Computed values

RPBE gives Sb substituting for Si at the coincidence NiSi₂–α-quartz interface (Si-terminated NiSi₂(111), O-terminated SiO₂(0001)) (0.88 nm² of interface per solute atom, surface cell ratio 7:4, relative rotation 19.1°, residual SiO₂ strain 2.4% / 2.4%) (remark: not checked against measurements; an idealized interface, with no sites tried inside the SiO2; the partner has distorted) an energy change on moving the solute from a substitutional site in bulk NiSi₂ to the most stable segregation site of -1.96 eV. PBEsol gives Cl substituting for Si at the metastable form of the coincidence interface of Si-terminated NiSi2(111) with N-terminated TiN(111) (0.88 nm² of interface per solute atom, surface cell ratio 7:12, relative rotation 10.9°, residual TiN strain -2.8% / -2.8%) (remark: not checked against measurements; an idealized interface, with no sites tried inside the TiN; the clean interface may be only metastable; the solute relaxes over 1 Å off that site) an energy change on moving the solute from a substitutional site in bulk NiSi₂ to the most stable segregation site of -1.62 eV. r2SCAN gives Co substituting for Ni at the Σ5 (310)[001] symmetric tilt grain boundary in fluorite NiSi2 (substituting for Ni 0.9 Å from the boundary plane, one solute atom per 0.92 nm²) (remark: not checked against measurements) an energy of the segregated solute minus that of the solute on a substitutional site in bulk NiSi₂ of 0.39 eV.